Calculated properties

Formula  Symmetry  System  Method  Remark  Result
OH-terminated amorphous SiO2 (4.1 OH nm⁻²)  -  reaction O-[C2H6ClSi]* + Ru(EtCp)2 → O-Ru(EtCp)* + [C2H6ClSi]EtCp (Ru(EtCp)2 = bis(ethylcyclopentadienyl)ruthenium) at a full inhibitor layer of dichlorodimethylsilane (bound by SiMe2Cl2 + H* → SiC2H6Cl* + HCl; 2.8 per nm²), in-plane cell area 1.45 nm²  HSE06-D3(BJ)//r2SCAN+rVV10  not checked against measurements; from a constrained structure, not a true saddle; one patch of a glass that a learned potential made; the slab has a lower form  ETS relative to the separated reactants 4.47 eV; activation barrier from the adsorbed state 5.16 eV
C  Fd-3m  Ni on C's site, charge +1, 1 unpaired electron, no free-carrier scattering, 1e20 defects/cm³  r2SCAN + T-matrix and Boltzmann transport  this method missed its lab check on dopants that give free carriers; leaves out scattering by the defect's spin or reorientation; rough, as its spin state depends on the k-points; rough, as a distortion around the defect is nearly unstable  average defect scattering rate of 4 THz phonons from mass contrast alone 0.82 ns⁻¹; average defect scattering rate of 6 THz phonons from mass contrast alone 6.3 ns⁻¹; average defect scattering rate of 8 THz phonons from mass contrast alone 41 ns⁻¹; average defect scattering rate of 12 THz phonons from mass contrast alone 350 ns⁻¹; average defect scattering rate of 16 THz phonons from mass contrast alone 87 ns⁻¹; average defect scattering rate of 24 THz phonons from mass contrast alone 74 ns⁻¹